First-principles data

Calculations on tetragonal Cu2LaP2 (I4/mmm) with DFT-r2SCAN yield a density ρ of 6.38 g/cm³, an E_compound − E_competing phases of -1 meV/atom, an E_coh of 4.53 eV atom⁻¹ and an electronic density of states at the Fermi level N(E_F) of 0.30 per eV per atom.
Calculations on triclinic MoNOF7 (P1) with DFT-HSE06 yield a calculated electronic band gap of 4.87 eV.